DFT results

At the r2SCAN+rVV10 level, NbCoAs (Pnma, no. 62) shows a ρ of 9.09 g cm⁻³, an E$_{hull}$ (compound itself excluded from the hull) of 18 meV per atom, an atomisation energy per atom of 5.45 eV/atom and an electronic DOS g(E$_F$) of 0.41 per eV per atom.
At the r2SCAN level, Ga2SiSe (I-42d) shows a mean atomic volume of 23.1 Å^3/atom.